First-principles data

Formula, Space group, Theory, Formation energy from the elements [eV per atom]
Hf2B, Pmn21, DFT (r2SCAN), -0.52
Ag2Nb2S5, Pmm2, r²SCAN+rVV10, -0.76
Ca2MoO4, Pbam, DFT (r2SCAN), -2.76
NaSr2ReO6, P21/c, DFT (r2SCAN), -2.53
Ti4Ta3Mn, Im-3m, DFT (r2SCAN), 0.09
Fr2BiH, I4mm, r²SCAN+rVV10, -0.33
Ru3Pt3Ga, P6_3/m, DFT (r2SCAN), -0.14
YAl4N5, Cmc21, DFT (r2SCAN), -1.56
TaMn, R-3m, DFT (r2SCAN), -0.07
CuZnV2O6, C2, r²SCAN+U, -1.93
CoPdGe, Pnma, DFT (PBEsol), -0.35
Na9Ni7Al12O36, Amm2, DFT (r2SCAN), -2.24
NiCoScF7, C2/m, r²SCAN+U, -3.01
Nb2MoO6, Pbcn, DFT (r2SCAN), -2.58
TaFe2Rh, P3m1, DFT (r2SCAN), -0.11
CaAl2Te4, P4/nbm, r²SCAN+rVV10, -0.92